formula, space group, system, theory, remark, result
TiIrSi₂, P2₁/m, "(0 0 1) slab, 18.1 Å film", r2SCAN+rVV10, -, D(E) averaged from about 0.2 eV below to about 0.2 eV above E_F 0.479 states/eV per atom
Ni3Cd2Sn2, C2/m, -, r2SCAN, -, D(E) averaged from about 0.2 eV below to about 0.2 eV above E_F 0.556 states/eV per atom
TaNiSi₂, Pmn2₁, "(1 0 0) slab, 8.2 Å film", PBEsol, -, D(E) averaged from about 0.2 eV below to about 0.2 eV above E_F 0.428 states/eV per atom
ReRu3, P63/mmc, "(0001) surface, 4.3 Å film", optB88-vdW, -, D(E) averaged from about 0.2 eV below to about 0.2 eV above E_F 1.206 states/eV per atom
Ba₂PdO₃, Immm, "(0 1 0) slab, 6.2 Å film", r2SCAN+rVV10, -, D(E) averaged from about 0.2 eV below to about 0.2 eV above E_F 0.560 states/eV per atom
Li₃Mg₂, C2/m, "(1 0 0) slab, 14.4 Å film", PBE+D3(BJ), doubtful, D(E) averaged from about 0.2 eV below to about 0.2 eV above E_F 0.475 states/eV per atom
ZrV₂N₃, P3̄m1, "(101̄0) slab, 10.5 Å film", r2SCAN, -, D(E) averaged from about 0.2 eV below to about 0.2 eV above E_F 0.476 states/eV per atom
Au₃Ag, C2/m, "(0 1 0) slab, 4.3 Å film", PW91, doubtful, D(E) averaged from about 0.2 eV below to about 0.2 eV above E_F 0.418 states/eV per atom
FeB-type hafnium monosilicide, -, "(1 0 0) slab, 3.4 Å film", PBEsol, -, D(E) averaged from about 0.2 eV below to about 0.2 eV above E_F 0.883 states/eV per atom
TaSiC₂, P6₃mc, -, PBE, -, D(E) averaged from about 0.2 eV below to about 0.2 eV above E_F 0.368 states/eV per atom
ordered NiP₀.₅As₀.₅, P6̄m2, -, rVV10, -, D(E) averaged from about 0.2 eV below to about 0.2 eV above E_F 0.496 states/eV per atom; average v_F 5.611 10⁵ m/s
CaGe, Cmcm, -, r2SCAN, -, D(E) averaged from about 0.2 eV below to about 0.2 eV above E_F 0.349 states/eV per atom